Computed values

Compound & System & Theory & Remark & Core-level In 3d5/2 binding energy (from the vacuum level of the adsorbate-free surface, calibrated to one measured line) [eV] \\
\hline
bare, unpassivated amorphous InGaZnO$_4$ & surface In atom (bonded to 3 O, and to C of the adsorbate; 0.6 Å below the adsorbate-free surface's top heavy atom) beside reacted AlMe3 (split into C2H6Al (on O and Zn) and CH3 (on In)), adsorbate coverage of 0.86 per nm² & r2SCAN ΔSCF on r2SCAN+rVV10 geometries & its lab check passed, but had no case like this; one small patch, and a learned potential made the glass; its calibration, in a metal, may not carry over; other products may be lower & 450.07 \\